First-principles data

r2SCAN predicts that Mg2Cd3ZnS6 (P-4m2, tetragonal) has a hole mass (harmonic mean over directions) of 0.555 m_e.
r²SCAN+D3(BJ)-ATM gives Cd5MgS4Te2 (Pmm2, orthorhombic) a hole mass (harmonic mean over directions) of 0.360 m_e.
BEEF-vdW predicts that PbCdSSe (P63mc) has a hole mass (harmonic mean over directions) of 0.908 m_e.
vdW-DF predicts that AlBNAs (Amm2, orthorhombic) (remark: doubtful) has a hole mass (harmonic mean over directions) of 0.378 m_e.
r2SCAN gives Cs2AuI (P4/mmm, tetragonal) a hole mass (harmonic mean over directions) of 0.557 m_e.
WC predicts that KLiTlSb (R3m) (remark: doubtful: the gap is so narrow that the bands may be inverted) has a hole mass (harmonic mean over directions) of 0.394 m_e.
LMBJ predicts that Rb2CaThTe4 (P2/m, monoclinic) (remark: doubtful) has a hole mass (harmonic mean over directions) of 0.727 m_e.
r2SCAN gives BeZnCd2S2Se2 (Pm, monoclinic) a hole mass (harmonic mean over directions) of 0.423 m_e, a highest zone-centre vibration of the computed cell of 538.4 cm⁻¹ and an energy of mixing from BeCdSSe and ZnCdSSe in the Pmc21 structure of 8.241 meV/atom.
PBEsol gives ZrRhAs (F-43m, cubic) a hole mass (harmonic mean over directions) of 0.367 m_e, a shear modulus (Hill average) of 63.40 GPa, a Young's modulus (Hill average) of 168.4 GPa, an elastic constant C11 of 230.3 GPa and an elastic constant C12 of 130.1 GPa.
PBEsol gives Ge3STe2 (Cm) a hole mass (harmonic mean over directions) of 0.082 m_e, a shear modulus (Hill average) of 30.11 GPa, a Young's modulus (Hill average) of 73.62 GPa, a Poisson's ratio (Hill average) of 0.223 and a longitudinal speed of sound in a polycrystal of 3.800 km/s.
PBEsol predicts that YGa4AlAs6 (P3m1, trigonal) has a hole mass (harmonic mean over directions) of 0.216 m_e.
mTASK predicts that CdTiWO6 (P312, trigonal) has a hole mass (harmonic mean over directions) of 1.001 m_e.
TM gives ordered PbS0.25Se0.25Te0.5 (P3m1, trigonal) a hole mass (harmonic mean over directions) of 0.341 m_e.
r²SCAN+D4+SOC predicts that MgAgCl3 (P-31m) (remark: doubtful) has a hole mass (harmonic mean over directions) of 2.227 m_e.
PBEsol predicts that RbAgTl2BrCl3 (Pm, monoclinic) has a hole mass (harmonic mean over directions) of 2.098 m_e, a shear modulus (Hill average) of 4.93 GPa, a Young's modulus (Hill average) of 13.31 GPa, a Poisson's ratio (Hill average) of 0.351 and a longitudinal speed of sound in a polycrystal of 2.032 km/s.
PBEsol gives ordered Sr1.5Ca0.5SO (Cmmm, orthorhombic) a hole mass (harmonic mean over directions) of 0.776 m_e, a shear modulus (Hill average) of 42.40 GPa, a Young's modulus (Hill average) of 104.6 GPa, a highest zone-centre vibration of the computed cell of 334.9 cm⁻¹, a Poisson's ratio (Hill average) of 0.234 and a longitudinal speed of sound in a polycrystal of 5.629 km/s.
GAM gives KInSi (P-6m2, hexagonal) a hole mass (harmonic mean over directions) of 0.482 m_e, a shear modulus (Hill average) of 17.10 GPa, a Young's modulus (Hill average) of 42.05 GPa, an elastic constant C11 of 90.08 GPa and an elastic constant C12 of 26.95 GPa.
r2SCAN gives ZnAl2ZrN4 (Pm, monoclinic) (remark: doubtful) a hole mass (harmonic mean over directions) of 3.309 m_e.
r²SCAN+D3(BJ) gives ordered In0.5Ga0.5SeI (Cm, monoclinic) a hole mass (harmonic mean over directions) of 0.587 m_e.
r²SCAN+D3(BJ) gives Cu2ScAlCl8 (C2) (remark: doubtful) a hole mass (harmonic mean over directions) of 5.987 m_e.
rMGGAC predicts that GaAl5N3P3 (P3m1, trigonal) (remark: doubtful: the gap is so narrow that the bands may be inverted) has a hole mass (harmonic mean over directions) of 0.375 m_e.
r2SCAN predicts that BaMoSe4 (I41/a, tetragonal) has a hole mass (harmonic mean over directions) of 1.006 m_e.
LMBJ predicts that BaSrAuAs (F-43m, cubic) has a hole mass (harmonic mean over directions) of 0.271 m_e.
r2SCAN gives Ca4BiTe2Cl (I4/mmm, tetragonal) a hole mass (harmonic mean over directions) of 0.561 m_e.
PBEsol+D3 gives SrAl2Ge2O8 (P-3, trigonal) (remark: doubtful) a hole mass (harmonic mean over directions) of 5.411 m_e.
MN15-L gives CsLiCdS2 (I-4m2, tetragonal) a hole mass (harmonic mean over directions) of 1.039 m_e.
r2SCAN predicts that SrCO3 (Ama2, orthorhombic) (remark: doubtful) has a hole mass (harmonic mean over directions) of 3.908 m_e.
PBEsol predicts that ordered Ga1.5Al1.5BP4 (R3m, rhombohedral) has a hole mass (harmonic mean over directions) of 0.333 m_e, a shear modulus (Hill average) of 55.09 GPa, a Young's modulus (Hill average) of 138.7 GPa, an elastic constant C11 of 167.6 GPa and an elastic constant C12 of 55.64 GPa.
PBEsol gives Cu2HfBr6 (R-3, rhombohedral) (remark: doubtful) a hole mass (harmonic mean over directions) of 1.008 m_e.
LAK gives Mg4NbBiN6 (Cm, monoclinic) a hole mass (harmonic mean over directions) of 2.356 m_e.
rSCAN gives Na2TeBr6 (Fm-3m) a hole mass (harmonic mean over directions) of 1.409 m_e.
rev-vdW-DF2 gives Ba4As2HBr (R-3m, rhombohedral) (remark: doubtful) a hole mass (harmonic mean over directions) of 1.492 m_e.